TASK predicts that H_i point defect near the interface of a-HfO₂ on a-InGa₃Zn₂O₈ (on the a-HfO₂ side, 3.4 Å from interface 2, bonds: 1 O at charge +1, 2 Hf at charge -1) (remark: one site in one model; the same calculation in HSE06 missed its lab check) has an effective correlation energy U_eff at charge state 0 of -3.67 eV.
ωB97X-D3(BJ) gives gaseous ZrMeF (name: fluoro(methyl)zirconium) (remark: a ground state's spin is unsure) a zero-point vibrational energy of 0.952 eV, a harmonic frequency of the softest vibrational mode of 112 cm-1 and a highest harmonic frequency of 3122 cm-1.
DD-PBE0 on HSE06 geometries predicts that a substitutional Se impurity adjacent to a monovacancy in diamond cubic Si (Fd3̄m) (charge +1, spin 1/2, about Cs symmetry, nucleus: Si with 3 Si at 2.36 to 2.48 Å, 3.68 Å from the atom with the most spin, mean of 2 alike) has an atomic spin population (Voronoi partitioning) of 0.032 electrons.
LC-ωPBE-D3(BJ)/SMD//B3LYP-D4 predicts that the aqueous oxidation of the Si-H bond of Si(OH)2F-H by peracetic acid (3 further explicit waters, etchant at 1 mol/L, an alternative to the lowest path found, multistep oxidation) (remark: this method missed its lab check) has a ΔG‡(25 °C, largest rise from reactants or any earlier minimum) of 121.5 kJ/mol.
ωB97M-V//ωB97X-D3(BJ) predicts that gaseous WH2Cl2 (name: dichlorodihydridotungsten) has a W 5d character of the added electron's orbital in the geometry-optimised anion of 77 %, a Cl 3p character of the added electron's orbital in the geometry-optimised anion of 18 % and an RMS radius of the excess-electron orbital in the relaxed anion of 1.6 Å.
RPBE gives interstitial B at the coincidence interface of RuAl(110) with Ti-terminated TiN(111) (one solute atom per 1.64 nm², matched at 13:21 surface cells, rotated by 11.3°, TiN strained by 1.7% and -1.2%) (remark: the same calculation in r2SCAN missed its lab check; an idealized interface, with no sites tried inside the TiN; the conductor would break within itself first) a Rice-Wang change in work of separation per solute atom, solute on the TiN fracture surface (negative if embrittling) of 0.87 eV.
r²SCAN+rVV10 gives Mg-Si co-doped wurtzite GaN with 16.7% Mg and 16.7% Si on the cation sites ((0001) layer biaxially strained by +2%, one Ga₃₂Mg₈Si₈N₄₈ quasirandom cell, no configurational averaging) (remark: not checked against measurements) a longitudinal wave velocity along the c axis at constant electric displacement of 8.16 km/s.
r²SCAN predicts that F_i in a-In-Ga-Zn-O (In:Ga:Zn = 1:3:2) (fluorine incorporated as fluoride, bridging zinc (1.96 Å) and gallium (1.98 Å), defect charge -1) (remark: a learned potential made the glass) has a highest harmonic frequency from a partial Hessian of the defect atoms only of 459 cm-1 and a q_Bader of that F of -0.81 e.